Computed values

Crystal & Case & Functional & Remark & Result \\
\hline
bond scission of adsorbed POF₃ that gives PF₂O* and F* on rhodium (211) & - & harmonic transition-state theory on r2SCAN+rVV10//rev-vdW-DF2 & the same calculation in rev-vdW-DF2 missed its lab check on barriers; the slab's lower magnetic state isn't used & log10 of the forward rate constant in s⁻¹ (200 °C) 11.5; log10 of the forward rate constant in s⁻¹ (300 °C) 11.8; log10 of the forward rate constant in s⁻¹ (400 °C) 11.9; log10 of the backward rate constant in s⁻¹ (300 °C, per site at unit coverages) 1.1; log10 of the reaction probability per collision from the gas (300 °C) 0.0 \\
InGaZnO₄ quenched into the amorphous state at 270 K ps⁻¹ & H atom (neighbours Ga at 1.58 Å (which has 3 O); nearest O at 2.64 and 2.71 Å) at an O vacancy holding one H (charge -1; as H on metal; the missing O was bonded to 2 In and 2 Ga; nearest metals Ga at 2.1 Å, In at 2.4 Å, Ga at 2.4 Å, In at 2.8 Å and In at 3.2 Å) & r2SCAN & such values missed their lab check, which had only other elements; a learned potential made the glass; it may ionize in a larger cell; metals trap two of the electrons, and in HSE06 such forms are almost never as stable as charge +1; includes a lasting rearrangement of the glass & quadrupole coupling C_Q of ²H 0.069 MHz; field-gradient asymmetry η 0.09 \\
thermal ALD of CuAl2 on Al-terminated θ-CuAl2(001) from Cu(P(CH3)3)Cp, then AlCl3, then H2 & doses: 10 Pa for 2 s then 100 Pa for 10 s then 100 Pa for 10 s, with 5 s purges & a mean-field microkinetic model on rev-vdW-DF2 (worse than guessing on published processes) & this model missed its lab check; the precursor already loosens a ligand as it lands; the model has no sink for the precursor's carbon, so any that stays limits growth; some by-products' volatility is assumed; saturation is unsure, as dense layers rebuild the surface; self-limited growth, off the film's composition, with solid C favoured; not yet steady & net Al growth per cycle (100 °C) 0.00 atoms/nm²; net Cu growth per cycle (100 °C) 0.25 atoms/nm² \\
amorphous TiO₂ surface with an OH density of 4.1 nm⁻² & reaction O-H* + Hf(NMe2)4 → O-Hf(NMe2)3* + HNMe2 (Hf(NMe2)4 = tetrakis(dimethylamido)hafnium) at a full inhibitor layer of acetic acid (bound by AcOH + OH* → C2H3O2* + H2O; 4.1 per nm²), less one molecule per cell,, 1.46 nm² surface unit cell & HSE06-D3(BJ)//r2SCAN+rVV10 & not checked against measurements; one patch of a glass that a learned potential made & reaction energy (from the separated reactants to the adsorbed products) -2.58 eV; reaction energy (from the separated reactants to the separated products) -1.93 eV \\